Computed values

r²SCAN gives trigonal Hg4SSeTe2 in P3m1, No. 156 (uniaxial [0001] strain of +1.6%) a mean lateral strain ε_lat of -0.482 %.

SevenNet-0 (machine-learned potential) predicts that HfNbO4 in P-4m2 has a G_VRH of 42.26 GPa, a Hill-averaged Young's modulus of 116.0 GPa, an elastic constant C11 of 268.4 GPa, an elastic constant C12 of 193.7 GPa, an elastic constant C13 of 71.87 GPa and an elastic constant C33 of 210.8 GPa.

rVV10 predicts that monoclinic AlB3N4 in C2/m, No. 12 ((001) in-plane biaxial strain of -0.5%) (remark: doubtful: the cell may not be fully relaxed) has a c of 6.763 Å, a calculated density of 2.592 g/cm³ and a perpendicular strain ε⊥ along the (001) normal of 0.218 %.

MACE-MPA-0 (machine-learned potential) gives cubic Co7Fe9 in Pm-3m, No. 221 (uniaxial [110] strain of -0.8%) a volume of 11.6 Å³ per atom.